Computed values

## Rh on one Si site 2.7 Å below the Si-terminated hexagonal MoSi₂(10-11) surface
RPBE on rescaled rev-vdW-DF2 geometries results
remark: the same calculation in rev-vdW-DF2 missed its lab check on pure metals
substitution energy of Rh for Si relative to bulk Rh and bulk Si: 0.85 eV
segregation energy relative to the equivalent site 4.5 Å below the surface (negative if this site is favored): -0.54 eV

## substitutional Rh on the Ta site 0.6 Å below the N-terminated ε-TaN(10-11) surface
r²SCAN+rVV10 on rescaled rev-vdW-DF2 geometries results
remark: the same calculation in rev-vdW-DF2 missed its lab check on pure metals
substitution energy of Rh for Ta relative to bulk Rh and bulk Ta: 1.71 eV

## Ir on one N site 2.1 Å below the TiN(100) surface, Ir moves off-site on relaxation
r²SCAN+rVV10 on rescaled rev-vdW-DF2 geometries results
remark: the same calculation in rev-vdW-DF2 missed its lab check on pure metals
Ir-for-N substitution energy vs. solid Ir (Ir source) and NH₃(g) less 3/2 H₂ (N sink): 6.70 eV
segregation energy relative to the equivalent site 4.3 Å below the surface (negative if this site is favored): -0.58 eV

## nickel replacing one titanium atom 0.6 Å below the C54 TiSi₂(131) surface terminated by silicon and titanium, lattice parameters a < b < c
rev-vdW-DF2 results
remark: this method missed its lab check on pure metals
energy change on replacing one Ti with Ni (solid Ti and ferromagnetic solid Ni reservoirs): 0.88 eV
segregation energy relative to the equivalent site 4.6 Å below the surface (negative if this site is favored): -0.89 eV